SevenNet-0 (machine-learned potential) predicts that Sr2LaAg6 (P6/mmm) has a modulus of rigidity (Hill average) of 18.16 GPa, an E_Hill of 48.44 GPa, an elastic tensor component C11 of 92.88 GPa, an elastic tensor component C12 of 57.59 GPa, an elastic tensor component C13 of 29.65 GPa and an elastic tensor component C33 of 52.19 GPa.
PET-OMat-S (machine-learned potential) gives tetragonal intermetallic Zr2ZnAl (I4/mmm) a modulus of rigidity (Hill average) of 38.11 GPa, an E_Hill of 101.2 GPa, an elastic tensor component C11 of 149.5 GPa, an elastic tensor component C12 of 62.65 GPa, an elastic tensor component C13 of 80.34 GPa and an elastic tensor component C33 of 139.9 GPa.